VCr2Ni9 (P4/mmm) | r2SCAN meta-GGA | magnetization: 0.48 T | spin polarization P at the Fermi energy: 86 %
Ca2La3Si3O13 (P63/m) | r2SCAN meta-GGA | magnetization: 0.040 T